Calculated properties

- TlCuHfTe2Se (space group Cmcm): r2SCAN+rVV10 nearest neighbours (Cu–Se) 2.44 Å, nearest neighbours (Cu–Te) 2.57 Å, nearest neighbours (Hf–Se) 2.73 Å, nearest neighbours (Tl–Se) 3.32 Å
- C20H16Cl2N2O4Zn2 (space group P-1): r2SCAN+rVV10 mean electron mass 5.40 m_e